Simulation summary

According to r2SCAN, InAu₂Zr₃ in P4/mmm has a bulk modulus B of 114 GPa.
According to HSE06, C11H12N2O in P21 has a calculated minimum direct energy gap of 4.50 eV and a calculated band gap including spin-orbit coupling of 4.50 eV.
According to r2SCAN, FeYBN in P4/nmm has a largest magnetic moment from the spin density integrated over an atomic sphere of 1.94 μ_B.
According to r2SCAN, ScPtP in P-6m2 has an ε_2^inter(0.5 eV) of 18, an ε_2^inter(0.75 eV) of 14, an ε_2^inter(1 eV) of 6.7, an ε_2^inter(1.25 eV) of 12, an ε_2^inter(1.5 eV) of 16 and an ε_2^inter(2 eV) of 11.
At the r2SCAN level, Zn₄PdNi₃ in R-3m shows an electric field gradient V_zz at Pd of -0.53 ×10²¹ V/m², a Pd quadrupolar asymmetry parameter η_Q of 0.00, an absolute value of the nuclear quadrupole coupling constant of palladium of 8.49 MHz and a highest ν_NQR(Pd) of 2.55 MHz.
According to r2SCAN+SOC, ordered RbMg₀.₅Zn₀.₅Cl₃ in R-3m has a VB spin splitting of 0.00 meV, a spin-splitting parameter α of the valence band of 0.00 eV Å, a conduction-band spin splitting of 0.00 meV and a conduction-band spin-splitting coefficient α of 0.00 eV Å.
At the r2SCAN level, HgBaNa₂F₈ in P2/m shows an electron m* (∥ b) of 16 m0 and an electron effective mass m_e* along the a direction of 37 m0.
According to r2SCAN, CoY₅Se₄ in I4/m has a g(E_F) of 0.13 per eV per atom.
According to r2SCAN, BaP₃ in C2/m has an enthalpy of formation of -0.80 eV atom⁻¹.
At the r2SCAN+U+rVV10 level, MnRbSbI₆ in P312 shows a convex hull distance ΔE_hull of 48 meV per atom, a calculated density of 4.32 g/cm³ and a spin-orbit-corrected formation energy per atom of -0.779 eV atom⁻¹.
According to r2SCAN, PdAgTe in F-43m has a 4d orbital population per Ag atom (occupied states) of 9.9, a normalized first moment of the occupied Ag 4d projected density of states about E_F of -4.26 eV, a 4d orbital population per Pd atom (occupied states) of 9.4, a normalized first moment of the occupied Pd 4d projected density of states about E_F of -2.86 eV, a 5s orbital population per Te atom (occupied states) of 1.8 and a normalized first moment of the occupied Te 5s projected density of states about E_F of -11.88 eV.
At the r2SCAN level, Ir₂VNb₅ in P-4m2 (remark: metallic, and in good metals electrons carry most of the heat) shows a ratio of bulk to shear moduli (K/G) of 2.11, a longitudinal wave velocity of 5.82 km s⁻¹, a transverse sound velocity of 3.14 km s⁻¹, a Debye velocity of 3.50 km s⁻¹, a T_Debye of 410 K and a lower limit of lattice thermal conductivity of 1.0 W/m-K.
According to r2SCAN, Pt₃Pd₂Co₂ in C2/m has a shortest Co–Co distance of 2.61 Å, a nearest-neighbour bond length d(Co–Pt) of 2.62 Å and a shortest Pd–Pd distance of 2.69 Å.
At the r2SCAN level, α-yttrium fluorosulfide in P4/nmm shows a VB1–VB2 splitting of 0.00 eV.
According to r2SCAN, IrPr₃O₇ in Cmcm has a hole mass parallel to the c-axis of 3.0 m0, an a-axis hole mass m_h,a of 6.9 m0 and an effective mass of holes in the b direction of 10 m0.
At the HSE06 level, Ta₄Sr₃O₁₂ in Im-3 shows a calculated energy gap of 0.00 eV.